First-principles data

SnSe, freestanding sheet by GLLB-SC -> directional harmonic mean hole mass ⟨1/mh*⟩⁻¹ 0.089 m_0
Ti6BSi2 (space group P-62m) by PET-OMat-S (machine-learned potential) -> ΔHf -0.64 eV per atom
CoNiPAs (space group Pmm2) by TPSS -> electronic density of states near the Fermi level (within about 0.2 eV) 0.591 states/eV per atom
Sn3Ge3N8 (space group R3), -2.4% biaxial strain in the (0001) plane, other dimensions held by PET-OMat-S (machine-learned potential) -> energy difference ΔE with respect to the unstrained lattice 13.24 meV/atom, average in-plane stress (tensile positive) -6.649 GPa
Ni3Cu3Sn2 (space group Pm) by r²SCAN -> V/N 13.2 Å³/atom
PtFe6Mn (space group P4/mmm), uniaxial strain ε = +1% along [110] by GGA-PBEsol -> total magnetic moment per atom 2.16 μB/atom
Cu8Ti4Gd (space group I4/mmm) by PBE+U -> total magnetic moment per atom 0.00 μB/atom
AlGaIn6N8 (space group Pm), -1% equibiaxial strain in (001) by DFT-LDA -> computed energy gap 0.00 eV
H2CdO2, sheet, +2% biaxial strain in its plane by HSE06@PBE -> electron affinity (EA) 1.91 eV
GeSiN2O (space group Cm), uniaxial strain ε = -1.2% along [001] by HSE06@PBE -> computed smallest direct gap 5.192 eV
PtIr2NiSi4 (space group Pm) by GGA-PBEsol -> V/N 13.8 Å³/atom
NiFe3O6 (space group R3) by PW91 (remark: doubtful: it includes the strain energy of another functional's geometry) -> ΔHf -1.09 eV per atom
Ag2InScO4 (space group P-3m1), -1% biaxial strain in the (0001) plane by GGA-PBEsol -> V/N 13.8 Å³/atom
SrV2Sb2O7 (space group R32) by PBE+U -> highest spin magnetic moment among all atomic sites 1.830 Bohr magnetons
BePbSSe (space group R3m) by GGA-PBE (remark: doubtful: it relaxed to a cell whose proportions differ from the given one's by over 8%) -> ΔHf -0.49 eV per atom
VZrSe2Te2, freestanding sheet, isotropic in-plane strain of +2.4% by HSE (remark: doubtful: this k-mesh is coarse for a metal) -> WF 5.59 eV